Within HSE06, Cd<sub>3</sub>AgPS<sub>6</sub> (Cc) is found to have a calculated E<sub>g</sub> (direct) of 2.59 eV and a calculated electronic band gap E<sub>g</sub> with SOC included of 2.58 eV.
Within HSE06, MnNiTe (F-43m) is found to have a calculated E<sub>g</sub> (direct) of 0.28 eV.